Calculated properties

According to LDA (VWN), NiRuAl2 (P4/mmm) (remark: doubtful: it includes the strain energy of another functional's geometry) has a RuAl–NiAl mixing energy (Pm-3m endmembers as reference) of -70.08 meV per atom.